Relaxed structures from a DFT study of interstitial H in amorphous Sn-Zn oxide (Sn:Zn = 1:2)

They can include metastable forms and reference structures, such as a clean host or a free molecule. Learned potentials proposed many of the starting structures, and made any amorphous part.

A periodic cell (HO88Sn22Zn44, charge -1), relaxed in r2SCAN:
155
Lattice="12.3162 0 0 0 12.3162 0 0 0 12.3162" pbc="T T T"
Zn 6.857 9.833 0
O 4.639 7.701 0.123
O 1.851 1.63 0.224
O 10.719 2.346 0.385
O 4.844 0.953 0.467
Zn 3.739 2.665 0.488
O 0.168 4.687 0.594
Zn 1.134 7.505 0.579
Zn 6.742 1.676 0.736
O 5.046 10.331 0.768
Zn 10.698 0.428 0.897
O 5.599 3.442 0.92
O 2.58 6.1 0.865
Sn 10.996 6.116 0.906
O 2.113 9.117 0.853
O 11.396 9.805 0.91
O 9.502 7.529 1.087
O 8.165 3.051 1.415
Sn 0.839 10.652 1.398
Sn 9.492 9.552 1.654
O 2.612 11.622 1.839
Sn 4.273 6.73 1.883
O 7.426 9.455 1.903
Zn 9.996 3.07 2.04
Sn 4.704 11.88 1.983
O 0.025 0.226 2.067
O 2.443 3.158 2.055
Zn 1.377 4.902 2.104
O 9.467 11.723 2.097
O 0.041 7.129 2.175
Sn 1.932 1.181 2.265
O 6.667 0.43 2.407
Sn 6.784 4.136 2.392
O 10.268 4.987 2.396
O 6.085 6.011 2.359
O 3.912 1.117 3.085
O 4.479 8.318 3.12
Zn 3.636 3.707 3.416
O 3.401 5.648 3.356
O 0.938 9.905 3.367
O 10.28 9.125 3.519
Sn 6.341 9.183 3.533
O 10.907 2.665 3.649
Sn 8.339 12.237 3.638
O 5.163 10.848 3.746
O 5.489 3.415 3.81
Zn 2.866 9.035 3.931
Zn 11.669 0.961 4.03
Zn 5.719 1.491 3.959
O 7.951 4.574 3.97
O 0.714 4.68 3.97
Sn 12.09 8.183 3.961
O 7.476 7.698 4.138
O 1.386 0.943 4.193
Sn 11.064 4.645 4.22
Zn 6.757 6.015 4.476
O 7.823 10.457 4.462
Zn 9.313 7.675 4.595
O 10.93 6.623 4.667
O 1.645 7.695 4.722
O 10.059 0.074 4.783
O 7.567 1.384 4.811
Zn 2.111 5.759 4.786
Zn 1.393 11.293 4.82
Zn 2.992 1.476 5.232
O 3.072 3.447 5.342
Zn 8.208 3.254 5.4
O 2.96 10.339 5.418
Zn 10.848 10.636 5.494
O 4.741 0.695 5.656
Zn 4.827 4.056 5.84
O 10.005 4.121 5.84
O 5.815 9.147 5.808
Sn 4.797 10.986 5.847
O 11.744 8.99 5.872
O 0.03 11.866 6.029
O 5.812 5.825 6.12
Sn 7.811 9.83 6.44
O 6.508 3.276 6.545
O 8.881 8.148 6.474
Zn 9.556 0.561 6.685
Zn 6.361 1.327 6.663
Zn 1.556 3.609 6.658
O 1.821 5.687 6.723
Zn 1.534 7.786 6.661
O 6.669 11.564 6.706
Zn 5.384 7.546 6.935
O 9.475 10.882 6.921
O 2.285 1.193 7.035
O 12.122 2.736 7.188
O 8.777 2.184 7.362
Sn 0.4 0.793 7.529
O 3.52 7.619 7.576
Sn 10.189 3.679 7.806
Zn 11.112 8.554 7.814
O 8.537 4.984 7.921
Zn 8.531 6.892 7.866
O 4.535 4.398 7.989
Sn 6.527 4.779 7.968
O 4.402 10.882 7.984
Zn 3.305 0.146 8.294
O 10.921 0.54 8.325
O 0.67 8.223 8.268
Sn 2.987 5.7 8.403
O 7.189 9.521 8.367
O 2.214 3.703 8.503
O 5.983 1.053 8.631
O 6.515 6.779 8.582
Zn 3.637 9.11 8.817
Zn 10.017 11.161 8.822
Sn 6.451 11.339 8.819
O 11.333 4.87 8.926
O 1.367 11.935 8.994
O 9.858 7.578 9.102
O 8.316 12.311 9.12
Sn 7.776 1.936 9.339
Zn 3.813 2.995 9.356
Zn 0.951 10.049 9.375
Zn 0.602 3.941 9.492
O 11.385 9.952 9.496
O 6.662 3.597 9.627
O 9.615 2.834 9.755
Zn 8.582 8.887 9.845
O 3.48 1.194 9.941
H 9.066 10.364 9.946
O 1.595 5.71 9.961
O 4.126 6.241 10.027
Zn 0.823 7.467 10.066
Zn 10.907 1.382 10.175
Zn 10.581 6.13 10.204
O 4.934 9.097 10.243
O 2.251 8.894 10.3
O 0.42 2.09 10.373
Sn 5.743 7.255 10.575
O 6.432 11.398 10.832
Sn 1.765 0.422 10.9
Zn 4.814 0.121 11.059
O 3.86 3.74 11.192
O 7.397 8.23 11.201
O 3.242 11.311 11.15
Zn 8.409 11.991 11.283
O 10.35 12.307 11.337
O 7.801 1.665 11.398
Zn 5.804 4.101 11.369
Zn 2.936 5.452 11.406
Zn 11.036 10.43 11.365
O 6.643 5.772 11.604
O 11.935 7.144 11.592
Zn 9.211 3.305 11.753
O 9.684 5.299 11.774
Sn 3.62 9.459 11.832
O 0.603 11.366 11.788
O 8.864 10.248 12.175
Zn 0.231 2.902 12.255
Zn 8.181 6.695 12.282

A periodic cell (HO88Sn22Zn44, charge -1), relaxed in HSE06:
155
Lattice="12.3162 0 0 0 12.3162 0 0 0 12.3162" pbc="T T T"
Zn 6.861 9.825 0
O 4.624 7.701 0.137
O 1.861 1.618 0.234
O 10.709 2.344 0.403
O 4.853 0.935 0.476
Zn 3.751 2.651 0.494
O 0.157 4.687 0.614
Zn 1.14 7.498 0.605
Zn 6.75 1.671 0.74
O 2.102 9.127 0.84
O 5.042 10.338 0.757
Zn 10.695 0.42 0.898
O 5.608 3.424 0.916
O 2.59 6.097 0.868
Sn 11 6.127 0.908
O 11.389 9.839 0.915
O 9.517 7.544 1.069
O 8.153 3.06 1.426
Sn 0.838 10.656 1.392
Sn 9.491 9.557 1.651
O 2.613 11.609 1.84
Sn 4.268 6.731 1.887
O 7.43 9.462 1.91
Zn 9.986 3.104 2.041
Sn 4.707 11.871 1.983
O 0.041 0.228 2.059
O 2.446 3.134 2.068
Zn 1.381 4.88 2.107
O 9.461 11.725 2.115
O 0.026 7.145 2.182
Sn 1.947 1.162 2.264
O 6.669 0.415 2.417
Sn 6.766 4.121 2.394
O 10.271 5.014 2.402
O 6.053 5.979 2.351
O 3.913 1.092 3.075
O 4.481 8.314 3.116
Zn 3.626 3.715 3.431
O 3.388 5.655 3.353
O 0.924 9.903 3.359
O 10.274 9.118 3.499
Sn 6.341 9.186 3.527
O 10.909 2.691 3.645
Sn 8.336 12.227 3.647
O 5.166 10.836 3.74
O 5.482 3.399 3.801
Zn 2.862 9.035 3.935
Zn 11.665 0.982 4.007
Zn 5.718 1.477 3.952
O 7.928 4.565 3.961
O 0.704 4.689 3.977
Sn 12.074 8.192 3.966
O 7.457 7.695 4.102
O 1.39 0.935 4.181
Sn 11.063 4.661 4.217
Zn 6.748 6.016 4.465
O 7.813 10.459 4.466
Zn 9.3 7.693 4.582
O 10.922 6.63 4.658
O 1.623 7.712 4.733
O 10.057 0.084 4.779
O 7.573 1.375 4.805
Zn 2.09 5.782 4.778
Zn 1.39 11.289 4.812
Zn 2.99 1.466 5.237
O 3.082 3.432 5.35
Zn 8.209 3.259 5.397
O 2.973 10.351 5.407
Zn 10.846 10.653 5.508
O 4.743 0.678 5.647
O 10.026 4.116 5.838
O 5.814 9.154 5.808
Sn 4.803 10.982 5.844
Zn 4.832 4.056 5.852
O 11.707 8.989 5.862
O 0.037 11.868 6.034
O 5.824 5.823 6.125
O 8.814 8.142 6.447
Sn 7.799 9.836 6.437
O 6.513 3.28 6.55
Zn 9.558 0.564 6.686
Zn 6.356 1.331 6.653
Zn 1.571 3.61 6.664
O 1.858 5.687 6.729
Zn 1.561 7.769 6.68
O 6.664 11.562 6.698
Zn 5.396 7.54 6.938
O 9.458 10.88 6.918
O 2.279 1.176 7.038
O 12.133 2.731 7.215
O 8.788 2.193 7.366
Sn 0.402 0.79 7.526
O 3.537 7.61 7.595
Sn 10.184 3.682 7.8
Zn 11.136 8.558 7.831
O 8.536 4.979 7.896
Zn 8.535 6.887 7.853
O 4.549 4.406 7.997
Sn 6.534 4.779 7.968
O 4.413 10.888 7.978
Zn 3.292 0.132 8.307
O 10.931 0.537 8.315
O 0.687 8.237 8.27
Sn 3.009 5.694 8.409
O 7.181 9.543 8.357
O 2.231 3.708 8.503
O 6.003 1.063 8.619
O 6.518 6.766 8.594
Zn 3.65 9.109 8.83
Zn 10.017 11.161 8.814
Sn 6.464 11.361 8.799
O 11.322 4.859 8.922
O 1.354 11.955 9.008
O 8.315 0.013 9.106
O 9.853 7.578 9.088
Sn 7.783 1.944 9.336
Zn 3.808 2.99 9.375
Zn 0.944 10.068 9.413
Zn 0.603 3.933 9.467
O 11.379 9.95 9.501
O 6.679 3.602 9.618
O 9.614 2.831 9.748
Zn 8.565 8.888 9.824
O 3.476 1.183 9.95
O 1.613 5.71 9.944
O 4.137 6.237 10.029
H 9.054 10.372 9.958
Zn 0.85 7.466 10.064
Zn 10.916 1.381 10.162
Zn 10.587 6.132 10.203
O 2.256 8.904 10.305
O 4.928 9.078 10.267
O 0.425 2.097 10.396
Sn 5.742 7.251 10.585
O 6.427 11.397 10.798
Sn 1.768 0.427 10.911
Zn 4.807 0.095 11.075
O 3.868 3.738 11.201
O 7.394 8.225 11.193
O 3.228 11.3 11.153
O 10.348 0.001 11.333
Zn 8.409 11.988 11.255
O 7.796 1.667 11.387
Zn 5.812 4.105 11.368
Zn 2.942 5.449 11.404
Zn 11.014 10.44 11.367
O 6.636 5.78 11.611
O 11.954 7.126 11.592
Zn 9.22 3.297 11.748
O 9.694 5.307 11.781
Sn 3.616 9.456 11.838
O 0.607 11.377 11.79
O 8.859 10.261 12.191
Zn 0.221 2.894 12.276
Zn 8.193 6.697 12.269

A periodic cell (HO88Sn22Zn44, charge -1), relaxed in r2SCAN:
155
Lattice="12.3162 0 0 0 12.3162 0 0 0 12.3162" pbc="T T T"
O 4.643 7.693 0.074
O 1.864 1.713 0.258
O 4.836 0.97 0.47
O 10.746 2.376 0.537
Zn 3.782 2.729 0.508
O 0.192 4.71 0.589
Zn 1.253 7.466 0.636
Zn 6.726 1.669 0.744
O 2.091 9.158 0.684
O 4.997 10.33 0.774
O 5.666 3.452 0.884
Sn 10.97 6.032 0.942
O 2.64 6.064 0.896
O 11.421 9.87 0.945
Zn 10.761 0.466 1.001
O 9.532 7.524 0.995
Sn 0.894 10.697 1.369
O 8.184 2.942 1.528
Sn 9.507 9.534 1.552
O 7.457 9.542 1.801
O 2.631 11.696 1.767
Sn 4.355 6.706 1.859
O 9.343 11.675 1.878
O 2.549 3.214 2.05
Sn 4.672 11.89 1.985
O 0.081 0.209 2.083
Zn 1.404 4.861 2.101
O 0.047 7.083 2.116
Zn 9.987 3.052 2.203
O 6.191 6.01 2.229
Sn 1.953 1.237 2.297
O 6.635 0.438 2.418
Sn 6.808 4.116 2.401
O 10.278 4.995 2.487
O 3.933 1.113 3.109
O 4.545 8.312 3.074
O 1.101 9.817 3.218
O 3.579 5.661 3.415
O 10.269 9.107 3.432
Zn 3.674 3.699 3.48
Sn 6.384 9.207 3.466
Sn 8.314 12.194 3.501
O 5.161 10.835 3.739
O 10.899 2.712 3.816
O 5.549 3.375 3.82
Sn 12.14 8.218 3.78
Zn 2.925 8.962 3.935
Zn 5.728 1.458 4.011
O 7.976 4.589 3.963
O 0.767 4.715 3.959
O 7.539 7.711 3.984
Zn 11.78 1.036 4.197
O 1.383 1.315 4.171
Sn 11.128 4.701 4.301
O 7.803 10.458 4.419
O 10.059 0.062 4.532
Zn 6.841 6.064 4.465
Zn 9.356 7.7 4.59
O 11.027 6.713 4.703
O 1.641 7.636 4.665
Zn 2.213 5.754 4.784
O 7.653 1.308 4.859
Zn 1.164 10.723 5.175
Zn 2.956 1.447 5.26
Zn 8.212 3.288 5.377
O 3.141 3.449 5.394
O 2.989 10.259 5.432
Zn 10.75 10.669 5.369
O 12.074 9.316 5.511
O 4.732 0.682 5.678
O 5.85 9.132 5.827
Sn 4.798 10.964 5.846
Zn 4.887 4.076 5.863
O 9.974 4.227 5.886
O 12.287 12.048 5.879
O 5.918 5.802 6.099
Zn 9.242 0.635 6.289
O 8.806 8.131 6.429
Sn 7.797 9.832 6.443
Zn 1.021 7.649 6.516
O 6.573 3.256 6.569
Zn 6.285 1.33 6.73
Zn 1.58 3.594 6.672
O 1.778 5.666 6.701
O 9.39 11.042 6.722
O 6.646 11.538 6.744
Zn 5.39 7.498 6.889
O 2.261 1.177 7.072
O 12.11 2.721 7.179
O 8.839 2.134 7.396
Sn 0.363 0.775 7.528
O 3.568 7.579 7.539
Sn 10.227 3.64 7.8
Zn 8.548 7.002 7.945
O 4.588 4.438 7.977
Sn 6.602 4.781 7.994
O 4.404 10.881 7.983
O 8.614 5.025 8.067
O 0.278 8.059 8.121
Zn 3.265 0.104 8.321
O 10.989 0.426 8.449
Sn 2.998 5.748 8.358
O 2.243 3.747 8.515
O 6.533 6.802 8.545
O 7.4 9.585 8.476
Zn 10.953 8.861 8.644
Zn 9.947 11.098 8.647
O 6.062 1.004 8.684
Zn 3.65 9.098 8.715
O 11.337 4.827 8.949
Sn 6.437 11.289 8.876
O 1.361 11.968 9.054
O 8.365 12.184 9.244
Zn 3.87 3.061 9.34
Sn 7.853 1.878 9.353
O 9.659 7.499 9.443
Zn 0.65 4.019 9.534
O 6.682 3.527 9.601
O 9.649 2.805 9.791
O 3.536 1.249 9.914
Zn 0.824 7.537 9.883
O 1.61 5.788 9.958
O 4.151 6.252 9.996
Zn 1.055 10.296 10.03
Zn 10.206 5.804 10.124
Zn 8.699 9.102 10.102
Zn 10.964 1.36 10.172
O 2.35 8.857 10.183
O 4.99 9.14 10.163
O 0.442 2.17 10.409
O 11.84 9.213 10.404
Sn 5.771 7.276 10.5
Sn 1.826 0.591 10.904
O 6.437 11.408 10.904
Zn 4.816 0.149 11.064
O 3.238 11.326 11.071
O 3.888 3.773 11.191
Zn 5.843 4.1 11.331
O 7.342 8.271 11.256
Zn 8.434 12.024 11.343
O 10.366 0.078 11.438
O 7.82 1.663 11.429
Zn 2.977 5.5 11.381
Zn 10.99 10.578 11.407
O 6.698 5.766 11.466
H 11.637 7.986 11.507
O 11.996 7.078 11.705
O 0.67 11.472 11.748
Sn 3.661 9.455 11.75
Zn 9.213 3.181 11.855
O 9.643 5.177 11.871
O 8.967 10.145 11.883
Zn 0.214 2.92 12.29
Zn 8.139 6.703 12.279
Zn 6.758 9.846 12.277

A periodic cell (HO88Sn22Zn44, charge -1), relaxed in HSE06:
155
Lattice="12.3162 0 0 0 12.3162 0 0 0 12.3162" pbc="T T T"
Zn 0.209 2.907 0.001
O 4.638 7.692 0.097
O 1.878 1.699 0.265
O 4.853 0.95 0.474
O 10.737 2.357 0.543
Zn 3.796 2.712 0.514
O 0.173 4.695 0.637
Zn 1.249 7.458 0.641
Zn 6.738 1.664 0.745
O 2.078 9.16 0.663
O 5.001 10.339 0.753
O 5.676 3.437 0.88
O 2.646 6.065 0.887
Zn 10.764 0.436 0.993
Sn 10.974 6.042 0.957
O 9.549 7.537 0.979
O 11.408 9.911 0.965
Sn 0.897 10.698 1.363
O 8.178 2.951 1.536
Sn 9.498 9.536 1.55
O 7.454 9.529 1.808
O 2.641 11.677 1.763
Sn 4.34 6.71 1.866
O 9.339 11.667 1.901
Sn 4.68 11.876 1.979
O 0.103 0.209 2.069
O 2.552 3.186 2.059
Zn 1.422 4.847 2.114
O 0.035 7.103 2.118
Zn 9.99 3.086 2.19
Sn 1.973 1.212 2.294
O 6.139 5.973 2.273
O 6.645 0.42 2.425
Sn 6.793 4.097 2.403
O 10.269 5.027 2.501
O 3.941 1.087 3.088
O 4.546 8.305 3.081
O 1.094 9.815 3.203
O 3.527 5.664 3.394
O 10.254 9.081 3.406
Zn 3.662 3.704 3.493
Sn 6.385 9.209 3.464
Sn 8.315 12.183 3.512
O 5.164 10.822 3.73
O 10.923 2.739 3.791
O 5.538 3.36 3.81
Sn 12.121 8.238 3.768
Zn 2.92 8.963 3.948
Zn 5.724 1.444 3.996
O 7.951 4.585 3.954
O 0.759 4.723 3.976
O 7.517 7.716 3.995
Zn 11.784 1.059 4.182
O 1.4 1.276 4.158
Sn 11.129 4.715 4.294
Zn 6.799 6.061 4.43
O 7.795 10.459 4.421
O 10.058 0.082 4.528
Zn 9.346 7.711 4.595
O 11.033 6.722 4.708
O 1.609 7.656 4.668
Zn 2.19 5.786 4.787
O 7.657 1.302 4.853
Zn 1.164 10.73 5.157
Zn 2.947 1.443 5.277
Zn 8.205 3.311 5.382
O 3.142 3.439 5.402
O 2.998 10.278 5.428
Zn 10.76 10.714 5.416
O 12.06 9.339 5.485
O 4.729 0.669 5.662
O 5.85 9.147 5.83
Sn 4.804 10.963 5.842
Zn 4.881 4.078 5.879
O 10.004 4.209 5.876
O 12.297 12.061 5.888
O 5.919 5.802 6.097
Zn 9.218 0.652 6.277
O 8.779 8.142 6.429
Sn 7.788 9.841 6.442
Zn 0.938 7.629 6.506
O 6.568 3.262 6.568
Zn 6.273 1.339 6.713
Zn 1.58 3.619 6.672
O 1.797 5.684 6.713
O 9.36 11.064 6.714
O 6.638 11.548 6.727
Zn 5.418 7.498 6.898
O 2.257 1.153 7.084
O 12.121 2.726 7.199
O 8.84 2.153 7.398
Sn 0.365 0.783 7.532
O 3.609 7.567 7.569
Sn 10.222 3.644 7.793
Zn 8.571 6.992 7.947
O 4.599 4.444 7.982
Sn 6.604 4.785 7.984
O 8.606 5.015 8.003
O 4.422 10.89 7.982
O 0.241 8.06 8.121
Zn 3.244 0.079 8.344
O 10.992 0.447 8.434
Sn 3.022 5.751 8.361
O 2.261 3.757 8.508
O 7.363 9.611 8.453
O 6.546 6.785 8.561
Zn 9.943 11.118 8.642
O 6.074 1.031 8.665
Zn 10.947 8.879 8.707
Zn 3.68 9.099 8.726
Sn 6.45 11.33 8.845
O 11.335 4.809 8.942
O 1.34 11.98 9.074
O 8.356 12.219 9.225
Sn 7.854 1.899 9.347
Zn 3.86 3.053 9.353
Zn 0.659 4.01 9.51
O 9.653 7.477 9.461
O 6.705 3.548 9.593
O 9.647 2.806 9.784
O 3.525 1.234 9.928
O 1.631 5.793 9.936
Zn 0.856 7.548 9.857
O 4.171 6.235 10.003
Zn 8.69 9.112 10.072
Zn 1.071 10.299 10.084
Zn 10.969 1.357 10.165
Zn 10.281 5.822 10.153
O 2.368 8.858 10.178
O 4.987 9.112 10.197
O 0.448 2.176 10.431
Sn 5.776 7.265 10.509
O 11.881 9.176 10.46
Sn 1.821 0.595 10.912
O 6.429 11.405 10.858
Zn 4.801 0.112 11.08
O 3.217 11.306 11.071
O 3.894 3.762 11.197
O 7.347 8.265 11.233
Zn 5.845 4.109 11.328
Zn 8.44 12.026 11.309
O 10.372 0.063 11.423
O 7.818 1.665 11.415
Zn 2.984 5.492 11.374
Zn 10.974 10.549 11.41
O 6.686 5.778 11.5
H 11.676 7.954 11.479
O 11.999 7.038 11.706
Zn 9.224 3.174 11.848
Sn 3.661 9.443 11.755
O 0.672 11.486 11.759
O 9.664 5.18 11.882
O 8.945 10.151 11.903
Zn 8.177 6.71 12.233
Zn 6.766 9.835 12.265

A periodic cell (O88Sn22Zn44), relaxed in r2SCAN:
154
Lattice="12.3162 0 0 0 12.3162 0 0 0 12.3162" pbc="T T T"
O 4.618 7.703 0.08
O 1.83 1.606 0.189
O 10.743 2.368 0.448
Zn 3.758 2.669 0.443
O 4.846 0.949 0.459
Zn 1.154 7.457 0.504
O 0.183 4.681 0.561
Zn 6.728 1.677 0.726
O 2.611 6.076 0.85
O 2.093 9.095 0.757
O 4.984 10.303 0.773
Zn 10.751 0.46 0.94
O 5.632 3.453 0.867
Sn 11.001 6.083 0.891
O 11.421 9.799 0.893
O 9.499 7.517 1.045
Sn 0.88 10.651 1.375
O 8.181 2.995 1.455
Sn 9.527 9.519 1.562
Sn 4.324 6.715 1.849
O 7.477 9.488 1.835
O 2.631 11.648 1.765
O 9.375 11.654 1.92
O 2.523 3.167 1.97
Sn 4.689 11.865 1.981
O 0.056 0.171 2.053
Zn 10.004 3.086 2.107
Zn 1.408 4.864 2.059
O 0.058 7.112 2.102
Sn 1.939 1.196 2.245
O 6.176 6.043 2.293
O 6.655 0.401 2.38
Sn 6.792 4.129 2.365
O 10.299 5.016 2.435
O 3.934 1.077 3.104
O 4.589 8.286 3.117
O 3.514 5.637 3.35
O 1.08 9.829 3.266
Zn 3.637 3.675 3.406
O 10.319 9.141 3.486
Sn 6.431 9.181 3.514
Sn 8.318 12.213 3.535
O 10.895 2.694 3.727
O 5.512 3.389 3.772
Sn 12.189 8.182 3.837
O 5.202 10.802 3.764
O 7.958 4.581 3.939
O 0.764 4.712 3.931
Zn 2.959 9.009 3.905
Zn 5.726 1.471 3.973
Zn 11.787 1.033 4.143
O 1.391 1.299 4.127
Sn 11.121 4.672 4.249
O 7.566 7.739 4.251
Zn 6.799 6.034 4.439
O 7.861 10.449 4.465
O 10.052 0.09 4.593
Zn 9.415 7.688 4.65
Zn 2.189 5.763 4.749
O 11.047 6.684 4.709
O 1.71 7.67 4.693
O 7.592 1.339 4.797
Zn 2.992 1.417 5.201
Zn 10.745 10.637 5.213
Zn 1.174 10.715 5.218
Zn 8.209 3.254 5.342
O 3.119 3.437 5.329
O 3.014 10.241 5.469
O 12.064 9.286 5.603
O 4.774 0.652 5.679
Zn 4.867 4.046 5.795
O 9.978 4.187 5.836
O 5.917 9.13 5.926
Sn 4.843 10.95 5.868
O 12.3 12.061 5.866
O 5.836 5.814 6.078
Zn 9.576 0.633 6.471
O 6.535 3.252 6.52
Sn 7.896 9.831 6.488
Zn 1.571 3.634 6.569
Zn 1.419 7.739 6.644
O 9.151 8.217 6.628
Zn 6.385 1.302 6.68
O 1.799 5.698 6.692
O 9.547 10.962 6.789
O 6.721 11.512 6.776
Zn 5.307 7.497 6.881
O 2.327 1.143 7.023
O 12.143 2.795 7.12
O 8.796 2.155 7.359
Sn 0.419 0.858 7.464
O 3.454 7.614 7.541
Sn 10.17 3.709 7.786
Sn 6.546 4.761 7.941
O 8.538 5.044 7.926
Zn 10.841 8.508 7.926
O 4.556 4.402 7.968
Zn 8.426 6.984 8.038
O 4.453 10.851 8.002
O 0.421 8.259 8.197
Zn 3.287 0.065 8.282
O 10.946 0.65 8.265
O 2.218 3.698 8.437
Sn 2.988 5.684 8.365
O 6.469 6.803 8.545
O 7.581 9.61 8.548
O 6.085 0.995 8.662
Zn 10.018 11.319 8.688
Zn 3.583 9.11 8.767
O 11.326 4.879 8.913
Sn 6.491 11.283 8.879
O 1.293 11.894 8.945
Sn 7.834 1.9 9.342
Zn 3.795 2.979 9.306
O 9.735 7.554 9.333
Zn 0.744 10.042 9.318
O 8.39 12.209 9.255
Zn 0.606 3.937 9.428
O 11.077 9.979 9.485
O 6.685 3.553 9.579
O 9.628 2.845 9.754
O 3.48 1.172 9.887
O 1.585 5.709 9.912
O 4.096 6.258 9.996
Zn 0.78 7.442 9.989
Zn 10.933 1.404 10.149
Zn 10.56 6.045 10.248
O 2.153 8.928 10.178
Zn 8.777 8.974 10.241
O 4.902 9.095 10.184
O 0.441 2.097 10.332
Sn 5.721 7.251 10.546
Sn 1.761 0.414 10.852
O 6.441 11.378 10.896
Zn 4.808 0.129 11.051
O 3.865 3.727 11.137
O 3.248 11.303 11.08
Zn 5.815 4.07 11.3
O 7.311 8.233 11.286
O 10.376 0.058 11.367
O 7.819 1.662 11.404
Zn 2.931 5.434 11.373
Zn 11.089 10.532 11.386
Zn 8.44 12.021 11.351
O 6.64 5.747 11.518
O 11.927 7.108 11.554
O 0.626 11.32 11.724
Zn 9.216 3.257 11.8
O 9.655 5.248 11.824
Sn 3.579 9.452 11.762
O 8.984 10.128 11.869
Zn 0.244 2.891 12.232
Zn 8.133 6.649 12.299
Zn 6.735 9.814 12.304
